Calculated properties

formula	symmetry	case	functional	result
Ga2O3 (11-20)	R-3	t_film = 7.6 Å	GGA-PBE	average nearest-neighbor distance 1.860 Å; film thickness measured between the outermost atomic centers 7.230 Å; minimum nearest-neighbour distance 1.782 Å
HfZr2Ni3Al3	Amm2	(010) surface, 17.7 Å film	GGA-PBEsol	average nearest-neighbor distance 2.533 Å; film thickness measured between the outermost atomic centers 16.37 Å; minimum nearest-neighbour distance 2.418 Å
Bi6Te6Se2S	-	two-dimensional crystal	GGA-PBE	average nearest-neighbor distance 3.065 Å; z_max − z_min of the atomic positions 7.218 Å; length of lattice vector a 7.478 Å; average distance between Se and its 6 nearest neighbours 3.109 Å; average distance between S and its 6 nearest neighbours 3.068 Å
Ga3PAs2 (11-20)	P3m1	t_film = 9.9 Å	GGA-PBEsol	average nearest-neighbor distance 2.386 Å; film thickness measured between the outermost atomic centers 8.494 Å; minimum nearest-neighbour distance 2.318 Å
Co5Ni	P2/m	(001) surface, 18.0 Å film	GGA-PBEsol	average nearest-neighbor distance 2.416 Å; film thickness measured between the outermost atomic centers 15.93 Å; minimum nearest-neighbour distance 2.391 Å
B3NP2	Imm2	(100) surface, 7.5 Å film	r2SCAN meta-GGA	average nearest-neighbor distance 1.666 Å; film thickness measured between the outermost atomic centers 6.418 Å; minimum nearest-neighbour distance 1.448 Å
InGaP2 (11-20)	P3m1	t_film = 4.0 Å	GGA-PBEsol	average nearest-neighbor distance 2.339 Å; film thickness measured between the outermost atomic centers 2.629 Å; minimum nearest-neighbour distance 2.289 Å
cubic Ag2O	Pn-3m	(111) surface, 5.4 Å film	GGA-PBEsol	average nearest-neighbor distance 2.046 Å; film thickness measured between the outermost atomic centers 4.179 Å; minimum nearest-neighbour distance 2.018 Å
In3Al2As4Sb (11-20)	R3m	t_film = 4.3 Å	GGA-PBE	average nearest-neighbor distance 2.539 Å; film thickness measured between the outermost atomic centers 3.278 Å; minimum nearest-neighbour distance 2.426 Å
Sb4Se3Te3	Cm	two-dimensional crystal, 2 layers thick	PBE+D3(BJ)	average nearest-neighbor distance 2.883 Å; z_max − z_min of the atomic positions 17.10 Å; average spacing between adjacent layers 9.750 Å
TaSi2	-	(0001)-oriented film, approximately 9 Å thick, with Al on the outermost Si sites	GGA-PBEsol	average nearest-neighbor distance 2.594 Å; z_max − z_min of the atomic positions 6.934 Å; distance from a substituent to the closest unsubstituted atom of the slab 2.694 Å
LaAuAl3 (100)	I4mm	t_film = 8.8 Å	GGA-PBE	average nearest-neighbor distance 2.724 Å; film thickness measured between the outermost atomic centers 6.844 Å; minimum nearest-neighbour distance 2.510 Å
Ge5Si2C3 (11-20)	R3m	t_film = 3.5 Å	GGA-PBE	average nearest-neighbor distance 1.950 Å; film thickness measured between the outermost atomic centers 3.549 Å; minimum nearest-neighbour distance 1.781 Å
TaRu2Al	P4/mmm	(110) surface, 8.8 Å film	GGA-PBE	average nearest-neighbor distance 2.613 Å; film thickness measured between the outermost atomic centers 6.779 Å; minimum nearest-neighbour distance 2.560 Å
AuCu3Sn4 (10-10)	P-3m1	t_film = 7.4 Å	GGA-PBE	average nearest-neighbor distance 2.618 Å; film thickness measured between the outermost atomic centers 5.849 Å; minimum nearest-neighbour distance 2.522 Å
Sc2O3 (11-20)	R-3	t_film = 8.1 Å	GGA-PBEsol	average nearest-neighbor distance 2.013 Å; film thickness measured between the outermost atomic centers 6.922 Å; minimum nearest-neighbour distance 1.925 Å
CaSi2	-	(11-20)-oriented film, approximately 12 Å thick, with Sr on the outermost Ca sites	GGA-PBEsol	average nearest-neighbor distance 2.601 Å; z_max − z_min of the atomic positions 10.31 Å; distance from a substituent to the closest unsubstituted atom of the slab 3.245 Å
LaAlO3	I4/mcm	(100) surface, 5.4 Å film	GGA-PBE	average nearest-neighbor distance 1.958 Å; film thickness measured between the outermost atomic centers 4.624 Å; minimum nearest-neighbour distance 1.819 Å
Ta2O5 (010)	Cmmm	t_film = 13.0 Å	r2SCAN meta-GGA	average nearest-neighbor distance 1.931 Å; film thickness measured between the outermost atomic centers 11.03 Å; minimum nearest-neighbour distance 1.882 Å
MgAl4	P-1	(010) surface, 9.4 Å film	GGA-PBEsol	average nearest-neighbor distance 2.751 Å; film thickness measured between the outermost atomic centers 8.300 Å; minimum nearest-neighbour distance 2.709 Å
NiCuAl (100)	I4mm	t_film = 7.3 Å	GGA-PBEsol	average nearest-neighbor distance 2.426 Å; film thickness measured between the outermost atomic centers 5.980 Å; minimum nearest-neighbour distance 2.398 Å
InAl2P2As (100)	Imm2	t_film = 4.0 Å	GGA-PBEsol	average nearest-neighbor distance 2.357 Å; film thickness measured between the outermost atomic centers 2.631 Å; minimum nearest-neighbour distance 2.295 Å
MoSiO4	Cmmm	(100) surface, 6.3 Å film	GGA-PBEsol	average nearest-neighbor distance 1.819 Å; film thickness measured between the outermost atomic centers 5.971 Å; minimum nearest-neighbour distance 1.660 Å
Si3C2Ge (100)	I-4m2	t_film = 9.8 Å	GGA-PBEsol	average nearest-neighbor distance 1.956 Å; film thickness measured between the outermost atomic centers 9.582 Å; minimum nearest-neighbour distance 1.808 Å